1. Bi3PS3 [P21/m]: r²SCAN+rVV10 electron mass (along b) 0.19 m_e, electron mass (at 2° from the normal to the bc plane) 0.24 m_e, electron mass (at 2° from c) 0.50 m_e
2. hexagonal Au1 C2 P1 Sc4 [P-6m2]: r2SCAN field gradient Vzz (C) 0.57 ×10²¹ V/m², field gradient's asymmetry (C) 0.00, field gradient Vzz (P) -2.22 ×10²¹ V/m², field gradient's asymmetry (P) 0.00
3. tetragonal Co5 Sc1 Zr4 [P4/mmm]: r2SCAN log moment slope with log volume 1.62, hydrostatic bulk modulus 126 GPa
4. cubic F6 In3 Li1 [Fm-3m]: r²SCAN shifted to the HSE06 gap refractive index at long wavelengths 1.88, electronic permittivity 3.54, refractive index at 589 nm 1.96, Abbe number 15, onset of direct absorption at 1 per μm 3.90 eV, calculated onset above band gap 0.23 eV